At the rev-vdW-DF2 level, the band of the Si-O stretch of O bonded to Ru and Si (one mode per cell) at the reacting site after the step O-Ru(C5H5)* + H2O + H2O → O-Ru(OH)* + CpH + H2O (earlier: RuCp2 binds at O-H and loses Cp as CpH) on hydroxylated α-cristobalite SiO2(101) (single silanols, 4.9 OH/nm²) (1.6 nm² surface cell) (remark: the product may have lower forms) shows a mean length of the bonds involved in the stretch of 1.611 Å.